crystal, system, functional, remark, segregation energy from a substitutional site in bulk Cu (negative if bound) [eV]
As at the Σ5 (310)[001] symmetric tilt grain boundary in fcc Cu, "substituting for Cu 1.6 Å from the boundary plane, one solute atom per 0.81 nm²", r2SCAN, this method missed its lab check, -0.28